Calculated properties

- PtRh3Te8 in C2/m: r²SCAN+rVV10 permittivity at 633 nm (ε1) -0.45, permittivity at 633 nm (ε2) 22
- NaLaMgTeO6 in P21/m: DFT (r2SCAN) gap slope with pressure 56.2 meV/GPa, calculated gap slope with log volume -7.38 eV, calculated least direct gap slope with log volume -7.52 eV, hydrostatic bulk modulus 131 GPa
- Pd8Cu3 in No. 12: DFT (r2SCAN) mean Bader charge (Pd) -0.11 e, mean Bader charge (Cu) 0.28 e
- Cu3Mn(SeO3)4 in No. 2: r²SCAN+U site moments (Mn) 4.10 μB
- LiEu2Ge3 in No. 58: DFT (r2SCAN) absorption of a small sphere in water (400 to 700 nm) 12 μm²/μm³, absorption of a small sphere in water (700 to 1350 nm) 6.1 μm²/μm³
- orthorhombic dicalcium silicide: GW (G0W0 from r²SCAN) calculated band gap 0.90 eV; vs experiment: band gap = 0.9 eV (298 K, from conductivity slope or optical absorption edge, not stated which)
- Na2SiN2 in No. 72: DFT (r2SCAN) energy above hull 0.0 meV/atom, cohesive energy 4.05 eV/atom, density 2.74 g/cm³
- La8GeTe4S3 in R-3m: r²SCAN+rVV10 plasma frequency 2.61 eV, rms Fermi velocity 4.06 ×10⁵ m/s, resistivity times mean free path 31.8 ×10⁻¹⁶ Ω m², lowest plasma frequency 1.91 eV, highest plasma frequency 2.90 eV, resistivity times mean free path along best axis 26.3 ×10⁻¹⁶ Ω m²
- Y2Al2Ge3 in C2/m: DFT (r2SCAN) electrons per atom (filled shells, Ge 4p) 3.1, band centre from the Fermi level (filled shells, Ge 4p) -3.19 eV
- C20H22AuF6N2O6Sb in No. 2: r²SCAN+rVV10 electron mass (at 5° from a) 1.0 m_e, electron mass (at 12° from the normal to the ac plane) 7.4 m_e
- K2Ag2ThS4 in No. 12: r²SCAN+rVV10 formation energy -1.37 eV/atom
- CuMnGaS4 in No. 91: r²SCAN shifted to the HSE06 gap calculated onset above band gap 0.30 eV, onset of direct absorption at 10 per μm 1.28 eV, direct absorption at 589 nm 52 per μm, efficiency of an ideal solar cell 0.5 μm thick by direct absorption 19.6 %
- ScNb2C3 in No. 62: DFT (r2SCAN) reflectance (450 nm) 43 %, reflectance (550 nm) 41 %, reflectance (633 nm) 41 %, reflectance (650 nm) 41 %
- Rb2CeCrO4 in P-3m1: hybrid DFT (HSE06) calculated band gap 0.65 eV
- Li8HgGa2 in No. 166: DFT (r2SCAN) states at Fermi level with spin-orbit coupling 0.34 per eV per atom
- AgFeMo2O8 in No. 15: r²SCAN+U mean Bader basin volume (Ag) 19.4 Å³, mean Bader basin volume (Fe) 7.4 Å³, mean Bader basin volume (Mo) 10.8 Å³, mean Bader basin volume (O) 15.9 Å³